{"compound": "TiNF", "space_group": "Pmmn", "method": "r2SCAN+rVV10", "dE_g/dP [meV/GPa]": -5.6, "computed ∂E_g/∂(ln V) [eV]": 0.29, "computed hydrostatic deformation potential of the lowest direct gap (dE/d ln V) [eV]": 0.26, "bulk modulus [GPa]": 52.9}
{"compound": "monoclinic lithium nickel osmium oxide Li3Ni2OsO6", "space_group": "#12", "method": "r2SCAN+U", "dE_g/dP [meV/GPa]": -5.1, "computed ∂E_g/∂(ln V) [eV]": 0.62, "computed hydrostatic deformation potential of the lowest direct gap (dE/d ln V) [eV]": 0.67, "logarithmic volume derivative of the magnetic moment": 0.16, "bulk modulus [GPa]": 122}